{"compound": "SrHfSb2O8", "space_group": "P-3m1", "method": "LDA", "remark": "doubtful: it includes the strain energy of another functional's geometry", "formation energy [eV atom⁻¹]": -2.20}
{"compound": "Ag5Y4Sr", "space_group": "P4/mmm, no. 123", "method": "HSE06", "formation energy [eV atom⁻¹]": -0.32}
{"compound": "Al7Cu6Pd", "space_group": "P2/m, no. 10", "method": "BEEF-vdW", "formation energy [eV atom⁻¹]": -0.25}
{"compound": "PtRuTa2", "space_group": "Cmmm, no. 65", "method": "OFR2", "remark": "doubtful: it includes the strain energy of another functional's geometry", "formation energy [eV atom⁻¹]": -0.48}
{"compound": "ZnRu2V", "space_group": "Fm-3m, no. 225", "method": "PBEsol", "formation energy [eV atom⁻¹]": -0.20}
{"compound": "Mo3SnS2Te6", "space_group": "P3m1, no. 156", "method": "r2SCAN+rVV10", "formation energy [eV atom⁻¹]": -0.31}
{"compound": "Ru2Hf2C3", "space_group": "C2/m", "method": "r2SCAN", "formation energy [eV atom⁻¹]": -0.49}
{"compound": "Ti4PbSiC2", "space_group": "P-6m2", "method": "LDA", "formation energy [eV atom⁻¹]": -0.78}
{"compound": "Li2CuCl3", "space_group": "I4/mmm", "method": "HSE06", "formation energy [eV atom⁻¹]": -1.44}
{"compound": "AlZn3La12", "space_group": "P4/mmm, no. 123", "method": "r2SCAN", "formation energy [eV atom⁻¹]": -0.12}
{"compound": "Fe5Ge", "space_group": "P-3m1, no. 164", "method": "r2SCAN", "remark": "doubtful: it includes the strain energy of another functional's geometry", "formation energy [eV atom⁻¹]": -0.03}
{"compound": "C2HgN2Se2", "space_group": "P2_1/c, no. 14", "method": "HSE06+D3(BJ)", "remark": "doubtful: it includes the strain energy of another functional's geometry", "formation energy [eV atom⁻¹]": 0.41}
{"compound": "SnPb2SSe2", "space_group": "P-3m1, no. 164", "method": "r2SCAN", "formation energy [eV atom⁻¹]": -0.58}
{"compound": "RuTiPb4O8", "space_group": "Cmmm, no. 65", "method": "LAK", "remark": "doubtful: it includes the strain energy of another functional's geometry", "formation energy [eV atom⁻¹]": -1.78}
{"compound": "CdBaH4F8", "space_group": "F222, no. 22", "method": "HSE06", "formation energy [eV atom⁻¹]": -2.35}
{"compound": "Ag3AuY2", "space_group": "P4mm, no. 99", "method": "r2SCAN", "formation energy [eV atom⁻¹]": -0.50}
{"compound": "SiGeSb2Se6", "space_group": "R-3, no. 148", "system": "R-3 ordering, 100% unlike pairs", "method": "r2SCAN+D3(BJ)", "formation energy [eV atom⁻¹]": -0.33}
{"compound": "Pt3Ta", "space_group": "Fm-3m, no. 225", "method": "MS-PBEl", "remark": "doubtful: it includes the strain energy of another functional's geometry", "formation energy [eV atom⁻¹]": -0.45}
{"compound": "Ir3Si", "space_group": "Fm-3m, no. 225", "experiment": "Ir3Si (I4/mcm): formation enthalpy = -36.7 kcal/mol (298 K)", "method": "LDA", "remark": "doubtful: it includes the strain energy of another functional's geometry", "formation energy [eV atom⁻¹]": 0.26}
{"compound": "InSc2S", "space_group": "R-3m, no. 166", "method": "MACE-MPA-0 (machine-learned potential)", "formation energy [eV atom⁻¹]": -1.17}
{"compound": "HfRu6Ge4", "space_group": "P-6m2, no. 187", "method": "PBEsol", "formation energy [eV atom⁻¹]": -0.24}
{"compound": "ScCs3F6", "space_group": "Fm-3m, no. 225", "method": "r2SCAN", "formation energy [eV atom⁻¹]": -3.55}
{"compound": "Co2PtNiSi2", "space_group": "P-4m2", "method": "PET-OMat-S (machine-learned potential)", "formation energy [eV atom⁻¹]": -0.43}
{"compound": "La2Sn2Ge", "space_group": "Cmcm", "method": "LAK", "remark": "doubtful: it includes the strain energy of another functional's geometry", "formation energy [eV atom⁻¹]": -0.61}